First-principles data

1. Li2HfZn3 in P4/mmm, #123: DFT-PBEsol lowest optical-branch frequency at the BZ center (negative for an imaginary mode) 78.46 cm^-1
2. ordered In0.75Ga0.25P in P-4m2, #115, at the lattice parameters of In3GaAs4: DFT-r2SCAN mean nearest-neighbour distance 2.582 angstrom, mean distance d_avg of the 4 nearest atoms from the P site 2.599 angstrom
3. NbPd in P4/mmm: DFT-PBEsol atomic volume 15.8 Å3/atom
4. NaSr2RbCl6 in R3, #146: DFT-r2SCAN volumetric mass density 2.563 g/cm3, mean nearest-neighbour distance 2.907 angstrom, cell parameter a 7.523 angstrom, unit cell dimension c 19.69 angstrom, mean distance d_avg of the 6 nearest atoms from the Rb site 3.302 angstrom
5. Ca2MgCo2 in Immm, #71: DFT-HSE06 (remark: doubtful) atomic volume 24.2 Å3/atom
6. Sb2ZrO5 in Cmc2_1, #36: SevenNet-0 (machine-learned potential) E_f -2.04 eV per atom
7. Zr3Ti3AgIn in R3, #146: DFT-HSE06 N(E) within ~0.4 eV of E_F 0.689 states/eV per atom, VRH shear modulus G 61.07 GPa, isotropic Young's modulus in the Voigt–Reuss–Hill (VRH) scheme 154.2 GPa, maximum zone-centre phonon frequency ω_max of the modelled cell 301.5 cm^-1, enthalpy of mixing ΔH_mix from the Pm-3 end members Zr6AgIn and Ti6AgIn 33.09 meV per atom, ν_VRH 0.262
8. LaYCu2Se4 in P-3m1, #164: DFT-PBEsol (remark: without LO-TO splitting) highest phonon wavenumber at q = 0 (without LO–TO splitting) 333 cm^-1
9. K2NaRhI4Br2 in C2/m, #12: DD-r²SCANH calculated E_g^dir 3.492 eV
10. In2Al2P3As in R3m, #160: DFT-PBEsol (remark: doubtful) mean electronic dielectric constant ε_∞ 10.09, static refractive index n(0) averaged over directions 3.177
11. HfZrTi2Ni4Ge4 in Pm, #6, +3.38% shear deformation between [010] and [001]: DFT-PBEsol calculated E_g^dir 0.537 eV
12. MoCo3Si4 in R3, #146: DFT-PBEsol lowest optical-branch frequency at the BZ center (negative for an imaginary mode) 147.5 cm^-1